Calculations on Ca on Al's site next to S on N's site in wurtzite AlN in P63mc (charge +1, spin 1/2, about Cs symmetry, nucleus: N with 3 Al at 1.89 to 1.97 Å and 1 Ca at 2.18 Å, with the most spin) with r²SCAN on HSE06 geometries yield a quadrupole coupling eQVzz/h of ¹⁴N of 4.13 MHz and a net spin on the atom (in its Voronoi cell) of 0.662 electrons.

Calculations on an Ag_Si center in β-silicon nitride (charge -1, spin 1, about Cs symmetry, nucleus: N with 2 Si at 1.67 to 1.68 Å and 1 Ag at 2.08 Å, 2.08 Å from the atom with the most spin) with PBEsol on HSE06 geometries (remark: the sign means little, as η is near 1) yield a quadrupole coupling eQVzz/h of ¹⁴N of -3.16 MHz.

With r²SCAN on HSE06 geometries, we obtain for the B_N-Mg_B associate in hexagonal boron nitride (at the measured lattice, charge 0, spin 1/2, about C1 symmetry, nucleus: N with 3 B at 1.41 to 1.46 Å, 2.67 Å from the atom with the most spin) a quadrupole coupling eQVzz/h of ¹⁴N of 0.60 MHz and a net spin on the atom (in its Voronoi cell) of 0.031 electrons.

Calculations on a Mo_Ga center in hexagonal gallium nitride (charge +1, spin 1, about C3v symmetry, nucleus: N with 3 Ga at 1.98 Å and 1 Mo at 2.02 Å, 2.02 Å from the atom with the most spin) with r²SCAN on HSE06 geometries yield a quadrupole coupling eQVzz/h of ¹⁴N of -0.23 MHz and a net spin on the atom (in its Voronoi cell) of 0.076 electrons.